Simulation summary

rhodochrosite (CMnO3) (space group R-3c), sheared by +4.5% between the [0001] and [11-20] axes | DFT (PBE) (remark: not the ground state) | mean distance to the closest neighbouring atom 1.470 Å | shortest center-to-vertex distance in the Mn coordination polyhedron 2.166 Å | maximum distance from Mn to its first-shell neighbors 2.257 Å
Sn2SeTe3, sheet, on the lattice of W2SeTe3 | DFT (PBEsol) | mean distance to the closest neighbouring atom 2.893 Å | z_max − z_min of the atomic positions 5.726 Å | mean distance d_avg of the 6 nearest atoms from the Sn site 3.084 Å
As2Mg2O7 (space group C2/m), at the lattice parameters of Mg2P2O7 | DFT (PBEsol) | mean distance to the closest neighbouring atom 1.726 Å | mean distance d_avg of the 4 nearest atoms from the As site 1.680 Å
HgSeTeZn (space group Pmm2), (100) in-plane biaxial strain of +1%, no out-of-plane cell relaxation | DFT (PBE) | mean distance to the closest neighbouring atom 2.638 Å | shortest center-to-vertex distance in the Se coordination polyhedron 2.556 Å | maximum distance from Se to its first-shell neighbors 2.747 Å
cubic AlLaO3, (111) in-plane biaxial strain of +2.4%, no out-of-plane cell relaxation | DFT (PBEsol) | mean distance to the closest neighbouring atom 2.070 Å | shortest center-to-vertex distance in the O coordination polyhedron 1.916 Å | maximum distance from O to its first-shell neighbors 1.916 Å
Ge2SiSn (space group R3m), (10-10) in-plane biaxial strain of +1%, no out-of-plane cell relaxation | DFT (PBEsol) | mean distance to the closest neighbouring atom 2.490 Å | shortest center-to-vertex distance in the Ge coordination polyhedron 2.406 Å | maximum distance from Ge to its first-shell neighbors 2.672 Å
HfSe4Zr (space group I-4m2), (001) in-plane biaxial strain of +2.25%, no out-of-plane cell relaxation | DFT (PBEsol) | mean distance to the closest neighbouring atom 2.631 Å | shortest center-to-vertex distance in the Hf coordination polyhedron 2.616 Å | maximum distance from Hf to its first-shell neighbors 2.695 Å
MnNiAs2 (space group P-3m1), -3.6% biaxial strain in the (0001) plane, other dimensions held | DFT (PBE) (remark: not the ground state) | mean distance to the closest neighbouring atom 2.393 Å | shortest center-to-vertex distance in the Ni coordination polyhedron 2.381 Å | maximum distance from Ni to its first-shell neighbors 2.705 Å
BN, 2D slab, +1.5% equibiaxial in-plane strain | DFT (PBEsol) | mean distance to the closest neighbouring atom 1.467 Å | z_max − z_min of the atomic positions 0.000 Å | shortest center-to-vertex distance in the B coordination polyhedron 1.467 Å | maximum distance from B to its first-shell neighbors 1.467 Å
OSr2Te (space group R-3m), at the lattice parameters of Ca2OTe | DFT (PBE) | mean distance to the closest neighbouring atom 2.719 Å | mean distance d_avg of the 3 nearest atoms from the Sr site 2.602 Å
BiCl6NaRb2 (space group P4/mmm), (001) in-plane biaxial strain of +2%, no out-of-plane cell relaxation | DFT (PBE) | mean distance to the closest neighbouring atom 2.881 Å | shortest center-to-vertex distance in the Cl coordination polyhedron 2.667 Å | maximum distance from Cl to its first-shell neighbors 2.786 Å
HfMo2N4Zr (space group P-6m2), (0001) in-plane biaxial strain of +2%, no out-of-plane cell relaxation | DFT (PBE) | mean distance to the closest neighbouring atom 2.237 Å | shortest center-to-vertex distance in the Hf coordination polyhedron 2.340 Å | maximum distance from Hf to its first-shell neighbors 2.341 Å
Cd3S2Se2Zn (space group Pm), (001) in-plane biaxial strain of +2.4%, no out-of-plane cell relaxation | DFT (PBEsol) | mean distance to the closest neighbouring atom 2.492 Å | shortest center-to-vertex distance in the S coordination polyhedron 2.377 Å | maximum distance from S to its first-shell neighbors 2.594 Å
Cd3O6Te (space group P2_1/c), (010) in-plane biaxial strain of +3%, no out-of-plane cell relaxation | DFT (PBEsol) | mean distance to the closest neighbouring atom 2.054 Å | shortest center-to-vertex distance in the O coordination polyhedron 1.962 Å | maximum distance from O to its first-shell neighbors 1.982 Å
Ca3O7Ru2 (space group I4/mmm), at the lattice parameters of Sr3Ru2O7 | DFT (PBEsol) | mean distance to the closest neighbouring atom 2.095 Å | mean distance between the Ca site and its first-shell neighbors 2.713 Å
Fe3Ge5HfMn3Si (space group P2), (100) in-plane biaxial strain of +1.6%, no out-of-plane cell relaxation | DFT (PBEsol) | mean distance to the closest neighbouring atom 2.509 Å | shortest center-to-vertex distance in the Ge coordination polyhedron 2.469 Å | maximum distance from Ge to its first-shell neighbors 3.173 Å
PdNi3Si4 (space group Pm), +2% uniaxial strain along [001], other dimensions held | DFT (PBEsol) | mean distance to the closest neighbouring atom 2.311 Å | shortest center-to-vertex distance in the Si coordination polyhedron 2.246 Å | maximum distance from Si to its first-shell neighbors 2.761 Å
Al2LaO6Y (space group I-42m), (001) in-plane biaxial strain of +3%, no out-of-plane cell relaxation | DFT (PBE) | mean distance to the closest neighbouring atom 2.040 Å | shortest center-to-vertex distance in the Y coordination polyhedron 2.367 Å | maximum distance from Y to its first-shell neighbors 2.367 Å
Al3As5In2 (space group R3m), (0001) in-plane biaxial strain of +3%, no out-of-plane cell relaxation | DFT-LDA | mean distance to the closest neighbouring atom 2.515 Å | shortest center-to-vertex distance in the Al coordination polyhedron 2.453 Å | maximum distance from Al to its first-shell neighbors 2.547 Å
Cu6InSn (space group P4/mmm), +1% biaxial strain in the (001) plane, other dimensions held | DFT (PBE) | mean distance to the closest neighbouring atom 2.753 Å | shortest center-to-vertex distance in the Sn coordination polyhedron 2.751 Å | maximum distance from Sn to its first-shell neighbors 2.763 Å
AlCu2O4Sc (space group P-3m1), at the lattice parameters of ScCu2GaO4 | DFT (PBEsol) | mean distance to the closest neighbouring atom 1.896 Å | mean distance d_avg of the 6 nearest atoms from the Al site 2.005 Å
B2 AlFe, (001) in-plane biaxial strain of +2.4%, no out-of-plane cell relaxation | DFT (PBE) | mean distance to the closest neighbouring atom 2.529 Å | shortest center-to-vertex distance in the Al coordination polyhedron 2.529 Å | maximum distance from Al to its first-shell neighbors 2.529 Å
MgCdZn2O4 (space group Cm), +3% uniaxial strain along [010], other dimensions held | DFT (PBEsol) | mean distance to the closest neighbouring atom 2.012 Å | shortest center-to-vertex distance in the Zn coordination polyhedron 1.968 Å | maximum distance from Zn to its first-shell neighbors 2.050 Å
GePd2Si (space group P4mm), sheared by +1.5% between the [110] and [001] axes | r2SCAN meta-GGA | mean distance to the closest neighbouring atom 2.496 Å | shortest center-to-vertex distance in the Ge coordination polyhedron 2.487 Å | maximum distance from Ge to its first-shell neighbors 2.607 Å